Simulation summary

- bare Si(100)-p(2×2) surface with asymmetric dimers, one impact of a neutral 25 eV Ar atom, incident along the normal, on a line that passes 1.31 Å from Si 0.7 Å below the top and 0.90 Å from Si 1.4 Å below the top, slab at 0 K, depths below the host's highest atom, negative above it: r²SCAN molecular dynamics (remark: one trajectory, not a mean) potential energy change at 393 fs 10.42 eV